When α-quartz SiO2(0001) with 9.7 F per nm², after adsorbing 5.6 HF per nm² (1.44 nm² cell) is calculated with r2SCAN+rVV10 (remark: a rebuilt layer, which a real surface needn't reach; from a provisional projection), the ⟨ICOHP⟩ of intact Si–O back bonds, before modification, surface Si sites taking up 1 added F is -9.15 eV and the ICOHP_avg,after of retained Si–O back bonds for surface Si coordinated by 1 added F is -9.29 eV.

We ran ωB97M-V/SMD//B3LYP-D4 with 12 explicit outer waters on [Hf(H$_2$PO$_4$)$_2$(H$_2$O)$_6$]2+ (solvent: water) (dodecahedral, singlet, ligand bound by 2 phosphoryl O, protonated at phosphoryl O ×4; ligand, in any protonation state: phosphate) and found that its total charge on the outer waters from IAO population analysis is 0.86 e.

When gaseous Y(vinyl)3 (name: trivinylyttrium) is calculated with G0W0@ωB97X-D3(BJ)//ωB97X-D3(BJ) (remark: not checked against measurements), the E$_B$ of occupied level 1 (numbered from the HOMO, degenerate levels grouped) is 9.0 eV, the E$_B$ of occupied level 2 (numbered from the HOMO, degenerate levels grouped) is 9.4 eV, the E$_B$ of occupied level 3 (numbered from the HOMO, degenerate levels grouped) is 10.0 eV, the E$_B$ of occupied level 4 (numbered from the HOMO, degenerate levels grouped) is 10.3 eV, the E$_B$ of occupied level 5 (numbered from the HOMO, degenerate levels grouped) is 10.6 eV and the E$_B$ of occupied level 6 (numbered from the HOMO, degenerate levels grouped) is 13.6 eV.

When the decomposition of adsorbed AlH(N(CH$_3$)$_3$) to adsorbed Al(N(CH$_3$)$_3$) and an adsorbed hydrogen atom on the Al/Ru-terminated (110) surface of RuAl is calculated with r2SCAN+rVV10//rev-vdW-DF2 (remark: the same calculation in rev-vdW-DF2 missed its lab check; the slab's lower magnetic state isn't used), the E$_{TS}$ − E$_{IS}$, with the adsorbed reactant as initial state is 0.05 eV.

We ran HSE06 on Ca on Ga's site next to a vacancy of N in wurtzite GaN (P63mc) (in its lowest form at each charge) (remark: not checked against measurements) and found that its (+2/+1) charge transition level above the VBM at -1.5% hydrostatic volume change is 0.764 eV, its (+2/+1) charge transition level above the VBM at +1.5% hydrostatic volume change is 0.893 eV, its thermodynamic transition level ε(+2/+1) relative to the valence band maximum under -2% biaxial strain in the (001) plane is 0.622 eV, its thermodynamic transition level ε(+2/+1) relative to the valence band maximum under +2% biaxial strain in the (001) plane is 0.923 eV, its (+2/+1) charge transition level above the VBM at -1% strain under uniaxial stress along [100], most favorable defect orientation is 0.745 eV and its (+2/+1) charge transition level above the VBM at +1% strain under uniaxial stress along [100], most favorable defect orientation is 0.838 eV.

When CH$_2$CHCH$_2$ adsorbate on RhSi(011) in the MnP structure type (axis setting b < a < c), Si-terminated and precovered with 10.1 Si atoms per nm² (slab cell with a surface area of 1.58 nm²) is calculated with rev-vdW-DF2 (remark: the surface itself rearranges; an adsorbed state may be short-lived; the search may have missed a lower arrangement of the layer), the shortest interfacial C–Si bond, adsorbate C to surface Si is 1.90 angstrom, the length of the longest C-H bond within the adsorbed species is 1.11 angstrom and the C–C bond length in the adsorbate is 1.53 angstrom.

We ran r2SCAN-D4//ωB97X-D3(BJ) on the metathesis reaction WHCl$_4$ + AlH$_3$ → WH$_2$Cl$_3$ + AlH$_2$Cl in the gas phase (remark: not checked against measurements; a structure keeps a stray imaginary mode; strong spin-orbit coupling is left out) and found that its heat of reaction ΔH at 298 K is -81.0 kJ mol⁻¹.

When As impurity at the Σ5 (310)[001] symmetric tilt grain boundary in face-centered cubic Cu (solute coverage of one atom per 0.81 nm²) is calculated with PBEsol (remark: only its sign in r2SCAN was checked against measurements), the change in Griffith work of interfacial separation per solute atom (Rice-Wang, negative if embrittling), solute at the energetically preferred site on either fracture surface is -1.09 eV.

We ran rev-vdW-DF2 on the band of the antisymmetric Si-N stretch of NH bonded to two Si (one mode per cell) at the reacting site after the step N-H* + MoCl5 → N-MoCl4* + HCl on (0001) surface of β-Si$_3$N$_4$ bearing 6.0 NH$_2$ and 6.0 NH per square nanometer (1.5 nm² per periodic cell) (remark: other bonds also changed, which the equation doesn't show; the product may have lower forms) and found that its average length of the bonds undergoing the stretching vibration is 1.718 angstrom.

When one N2 molecule in GeSe$_2$ in non-crystalline form (saddle point at a single cell's diffusion bottleneck, whose center is 2.02 Å from the closest atom of the guest-free glass, closest contact d(N–Se) = 3.01 Å) is calculated with r2SCAN+rVV10 (remark: a learned potential made the glass), the net charge of the molecule from Bader analysis is -0.07 e, the length of the intramolecular bond (r$_{intra}$) is 1.114 angstrom, the largest atomic displacement u$_{max}$ (glass atoms only) is 1.13 angstrom and the strain energy E$_{strain}$ of the host glass is 0.53 eV.

When Ge on Si's site in Pd2Si (P-62m) (the lowest of the inequivalent sites, rich limits set by the pure elements or spontaneous vacancies, ignoring other compounds) is calculated with optB86b-vdW on r2SCAN geometries (remark: not checked against measurements), the dissolution energy of Ge from bulk Ge (Pd-rich) is -1.67 eV and the dissolution energy of Ge from bulk Ge (Si-rich) is 0.35 eV.

When an O atom (bonded to 1 In and 2 Ga; 3.17 Å from the defect) at interstitial H (charge -1; as H on metal; nearest metals Zn at 1.8 Å, In at 1.8 Å, In at 2.7 Å, Zn at 3.3 Å and Zn at 3.3 Å) in amorphous InGaZnO_x (In/Ga/Zn molar ratio 3/2/1) is calculated with LAK on r2SCAN geometries (remark: such values missed their lab check; a learned potential made the glass; usually not the lowest form at this charge), the ¹⁷O C_Q is 5.11 MHz.

When an O vacancy near the amorphous Al$_2$O$_3$/β-Ga$_2$O$_3$($\bar{2}$01) interface (1.0 Å into the amorphous Al2O3 from interface 2, total charge 0, reaction: the O vacancy + H2 → 2 H on its cations) is calculated with r2SCAN (remark: one path at one site in one model; not checked against measurements), the barrier for the forward reaction is 0.92 eV, the back-reaction barrier, E$_b$,rev is 2.80 eV and the energy change of the reaction (products minus reactants) is -1.87 eV.

We ran r2SCAN-D4/SMD//B3LYP-D4 on Si–Ge bond oxidation by peracetic acid in water (SiF$_3$–Ge(SiH$_3$)$_3$ cluster model of SiGe) (extra explicit H2O: 3, etchant: 1 mol/L, reaction type: multistep oxidation) (remark: this method missed its lab check) and found that its Gibbs free energy of association of the separated reactants into the reactant complex at 25 °C is 25.4 kJ mol⁻¹, its ΔG at 25 °C from the separated reactants to the first transition state (Si–O bond formation with hydrogen transfer) is 22.8 kJ mol⁻¹, its free energy of intermediate 1 (adduct) at 25 °C with respect to the separated reactants is 5.1 kJ mol⁻¹, its Gibbs free energy of TS2 (Si–O bond formation) relative to the separated reactants at 25 °C is 34.5 kJ mol⁻¹, its second-intermediate free energy referenced to the free reactants (adduct, 25 °C) is 3.3 kJ mol⁻¹ and its Gibbs energy of the third transition state relative to the separated reactants (Ge-O forms, Si-Ge breaks and O-O breaks, 25 °C) is -1.0 kJ/mol.

We ran ωB97M-V/SMD//B3LYP-D4 on the second transition state in the aqueous cleavage of the Si-O bond of SiF3-OTi(OH)3 (a cluster model of a silicate of Ti) by water (3 further explicit waters, in pure water, associative path; at this point: H transfer) and found that its Wiberg bond index of the Si–O bond to the leaving group is 0.53, its IAO charge on the central Si atom is 2.01 e and its leaving-oxygen IAO charge is -0.86 e.

When a Zn atom (with a share of the trapped electrons; neighbours O at 1.96, 1.98 and 1.99 Å; nearest metal Zn at 2.34 Å; 4.86 Å from the defect) at interstitial H (charge -1; as a hydroxyl; nearest metals Zn at 2.3 Å, Zn at 2.3 Å, Zn at 2.6 Å, In at 2.6 Å and In at 2.6 Å) in amorphous In-Zn oxide (In:Zn = 1:5) is calculated with r2SCAN (remark: such values missed their lab check; a learned potential made the glass; metals trap two of the electrons, and in HSE06 such forms are almost never as stable as charge +1), the electric quadrupole interaction constant C_Q(⁶⁷Zn) is 9.0 MHz and the η (EFG) is 0.89.